Calculated properties

An ordered monolayer of C6H6O (R-OH → RO* + ½ H2, R = phenyl) on pristine (100) facet of Cu (4.51 molecules per nm², 2 per cell) was studied in optB88-vdW on rev-vdW-DF2 geometries (remark: not checked against measurements; noisy by about 0.05 eV), where its substrate workfunction (WF) before SAM deposition equals 4.83 eV.
An interstitial Co atom in alpha-Al$_{2}$O$_{3}$ (charge 0, spin 1/2, about C1 symmetry, nucleus: Al with 5 O at 1.83 to 1.99 Å, 2.38 Å from the atom with the most spin) was studied in PBEsol on HSE06 geometries (remark: this charge is never the stable one; the isotropic part lacks core polarization), where its ²⁷Al Fermi contact coupling A$_{iso}$ equals -30.9 MHz and its ²⁷Al anisotropic hyperfine constant b (A∥ = a + 2b) equals -0.58 MHz.